MACE-MPA-0 (machine-learned potential) predicts that CoCu3Pt4 (P4/mmm) (remark: without LO-TO splitting) has a top zone-centre optical mode of 218 cm⁻¹.
PBEsol gives Cl6InNa2Sc (R3, #146) (R3 site ordering, fraction of unlike pairs = 50%) (remark: doubtful) an electron effective mass of 5.72 m_e.
r2SCAN predicts that Al6AsP5 (Cm, #8) (+2% strain along the [001] axis, no transverse cell relaxation) has an electron effective mass of 0.33 m_e.
PBEsol predicts that Au3BiCo2In2 (Pmm2, #25) (pressure: 12 GPa) has a V/N of 16 A^3/atom.